(2,4-dimethylpentadienyl)(ethylcyclopentadienyl)ruthenium adsorbed on bare W(110), associative (non-dissociative) adsorption at 0.88 nm⁻²; r²SCAN+rVV10 (remark: partly dissociated, with a bond stretched by over 18%); closest bonding distance of adsorbate Ru to surface W: 2.70 angstrom; closest bonding distance of adsorbate C to surface W: 2.23 angstrom; closest bonding distance of adsorbate H to surface W: 2.02 angstrom; largest change in Ru-C bond length on adsorption: 0.881 angstrom; largest change in C-H bond length on adsorption: 0.081 angstrom; maximum change in C–C bond length upon adsorption: 0.063 angstrom